DFT results

formula  system  method  remark  zinc-67 quadrupolar coupling C_Q [MHz]
amorphous InGaZnO4  Zn atom (bonded to 4 O; 3.51 Å from the defect) at interstitial H (charge +1; as a hydroxyl; nearest metals Zn at 2.4 Å, In at 2.7 Å, In at 2.9 Å, Zn at 2.9 Å and In at 2.9 Å)  HSE06 on r2SCAN geometries  such values missed their lab check; a learned potential made the glass; includes a lasting rearrangement of the glass  32.0